Computed values

1. cubic Cs4Si4Te3Se7 (#198), (201) facet: r2SCAN+rVV10 (remark: perhaps lowered by a distortion) E_surf 0.2 J/m2